Computed values

Q: What does r²SCAN give for a dilute Si solute in V3GeN (Cmcm) (remark: it replaces Ge)?
A: The ΔH_sol at saturation is 0.10 eV and the solute misfit volume is -2.0 Å³ per solute atom.

Q: What does r²SCAN give for a (120)-oriented surface of ZnAlON (Pca2₁) (terminated by Zn₀.₅O₀.₅ (out of ZnAlON), with Zn₀.₅AlO₀.₅N (out of ZnAlON) and ZnAlON beneath)?
A: The surface relaxation Δz of the outer O atoms (relative to the slab center, outward positive) is 0.07 Å and the surface relaxation Δz of the outer Zn atoms (relative to the slab center, outward positive) is -0.20 Å.

Q: What does HSE give for a Si_Hf-Al_Zr pair in ordered Hf₀.₅Zr₀.₅O₂ (Pc) (alloy in an ordered configuration) (remark: the host may rearrange around Al_Zr–Si_Hf(+1); the host may rearrange around Al_Zr–Si_Hf(+2))?
A: The (2+/+) CTL above the VBM is 0.78 eV and the (2+/+) CTL below the CBM is 4.81 eV.

Q: What does r²SCAN give for V_Zr× in Zr₂S (Pnnm) (4g position, fractional coordinates 0.42, 0.25, 0, Zr-rich chemical potential)?
A: The formation enthalpy is 1.7 eV.

Task: estimate the r2SCAN with HSE06 band edges result for V_Mg in Mg₂(BO₃)F (Pnma) (4c (0.13, 0.25, 0.57)) (remark: further charges may be stable).
Answer: (−/2−) CTL above the VBM 2.82 eV and (−/2−) CTL below the CBM 3.72 eV

Task: estimate the r2SCAN with HSE06 band edges result for Rh_Si in sinoite (disilicon dinitride oxide).
Answer: (+/0) CTL above the VBM 1.61 eV, donor ionization energy (+/0) 4.99 eV, acceptor ionization energy (0/−) 2.96 eV, (0/−) CTL below the CBM 3.64 eV, (−/2−) CTL above the VBM 4.46 eV and (−/2−) CTL below the CBM 2.14 eV

Task: estimate the DD-RSH-CAM result for Al_Mg in BaMg₂P₂ (P-3m1).
Answer: (+/0) CTL above the VBM 1.96 eV and donor ionization energy (+/0) 0.03 eV

Task: estimate the PBE0 result for a V_Al-Ca_Al pair in aluminium nitride (AlN) (remark: Ca_Al–v_Al can rearrange into a lower defect; v_Al can rearrange into a lower defect).
Answer: binding energy of the complex for (Ca_Al–V_Al)′′ from Ca_Al′ + V_Al′ (positive means attraction) -0.07 eV and binding energy of the complex for (Ca_Al–V_Al)′′′ from Ca_Al′ + V_Al′′ (positive means attraction) -0.34 eV